Computed values

Q: What does r2SCAN+rVV10 give for BiRhS (P213)?
A: The elongation of the equilibrium shape is 1, the flatness of the equilibrium shape is 1, the share of the equilibrium shape on its main form of face is 37 %, the mean surface energy of the equilibrium shape is 1.20 J/m² and the formation energy of a 5 nm particle is -0.333 eV per atom.